Computed values

| Crystal | Symmetry | System | experiment | Method | Largest principal value of the PBEsol BTE lattice thermal conductivity tensor at 300 K [W/(m·K)] | κl,avg (300 K, isotopically pure, BTE, PBEsol) [W/(m·K)] | Proportion of heat-carrying phonon scattering caused by 4-phonon interactions at 300 K (Peierls-Boltzmann equation, DFT-PBEsol) [%] | PBEsol BTE phonon MFP at 50% thermal conductivity accumulation at 300 K [nm] | κL along a at 300 K (PBEsol, phonon BTE) [W/(m·K)] | Lattice thermal conductivity along the b axis at 300 K from the Boltzmann transport equation with PBEsol [W/(m·K)] |
|---|---|---|---|---|---|---|---|---|---|---|
| Cu1 S3 Tm1 Zn1 | R3m, rhombohedral | temperature: 300 | - | PBEsol | 9.54 | 8.71 | 12.3 | 100.3 | 9.54 | 9.54 |
| delafossite CuAlO2 | R-3m | temperature: 300, grain: 20 | thermal conductivity = 3.5 W/(m K) (delafossite, 298 K, bulk material) | PBEsol | 69.85 | 60.14 | 9.8 | 76.4 | 53.96 | 53.96 |